First-principles data

Task: estimate the SevenNet-0 (machine-learned potential) result for CuAl [P-1].
Answer: formation energy per atom -0.2 eV/atom
In the lab, CuAl (C2/m) shows a formation enthalpy of -9.5 kcal/mol (298 K).

Task: estimate the PBEsol+D3 result for ordered Ba0.5Sr0.5O2 [I422].
Answer: formation energy per atom -2.0 eV/atom

Q: What does PET-MAD-S 1.6 (machine-learned potential) give for BeInN [Cmce]?
A: The formation energy per atom is -0.5 eV/atom.

Q: What does RPBE give for ZrC [P63/mmc]?
A: The formation energy per atom is -0.8 eV/atom.
When ZrC (cubic, Fm-3m) is measured, the formation enthalpy is -197 kJ/mol.

Task: estimate the AM05 result for Ta2WC3 [I4/mmm] (remark: doubtful: it includes the strain energy of another functional's geometry).
Answer: formation energy per atom -0.3 eV/atom

Q: What does DFT-LDA give for Mg3SiSe [P3m1]?
A: The formation energy per atom is -0.3 eV/atom.

Task: estimate the GGA-PBE result for LiI [Fm-3m].
Answer: formation energy per atom -1.4 eV/atom
Measurements on LiI (Fm-3m) find a formation enthalpy of -64.8 kcal/mol (single crystal, 298 K).

Q: What does WC give for ScGa3N4 [Pm-3m] (remark: doubtful: it includes the strain energy of another functional's geometry)?
A: The formation energy per atom is -0.6 eV/atom.

Q: What does SCAN give for Pb2Ti3S2 [R-3m] (remark: doubtful: it includes the strain energy of another functional's geometry)?
A: The formation energy per atom is -0.7 eV/atom.

Task: estimate the GGA-PBE result for Nb2CO [R-3m] (remark: doubtful: it includes the strain energy of another functional's geometry).
Answer: formation energy per atom -1.2 eV/atom

Q: What does GGA-PBE give for Pb3STe2 [I4/mmm]?
A: The formation energy per atom is -0.4 eV/atom.

Q: What does SevenNet-l3i5 (machine-learned potential) give for Co4NbTi [F-43m]?
A: The formation energy per atom is -0.3 eV/atom.

Q: What does PET-MAD-S 1.6 (machine-learned potential) give for AgMg3 [P63/mmc]?
A: The formation energy per atom is -0.1 eV/atom.

Task: estimate the GGA-PBE result for SnBaO3 [R32].
Answer: formation energy per atom -1.9 eV/atom

Task: estimate the r²SCAN result for cubic double perovskite AgCs2SbI6.
Answer: formation energy per atom -1.1 eV/atom

Q: What does r²SCAN give for ordered Ga0.5Al0.5N [Pmn21]?
A: The formation energy per atom is -1.1 eV/atom.

Task: estimate the SevenNet-0 (machine-learned potential) result for NbTaW2 [P4/mmm].
Answer: formation energy per atom -0.2 eV/atom

Q: What does GGA-PBE give for MgZn4O5 [R-3m]?
A: The formation energy per atom is -1.6 eV/atom.

Task: estimate the PET-MAD-S 1.6 (machine-learned potential) result for In2BAl2As5 [R3m].
Answer: formation energy per atom -0.2 eV/atom

Q: What does DFT-LDA give for RuNi [P4/mmm]?
A: The formation energy per atom is 0.2 eV/atom.

Q: What does PW91 give for ordered Ga0.25Al0.75S [I-42m] (remark: doubtful: it includes the strain energy of another functional's geometry)?
A: The formation energy per atom is -0.5 eV/atom.

Task: estimate the GGA-PBEsol result for Al2Ga5InN8 [P-42m].
Answer: formation energy per atom -0.7 eV/atom

Q: What does GGA-PBEsol give for SnV3Ge4 [P-43m]?
A: The formation energy per atom is 0.8 eV/atom.

Q: What does r²SCAN give for Ag3Zn3Ge2 [Pmm2]?
A: The formation energy per atom is 0.2 eV/atom.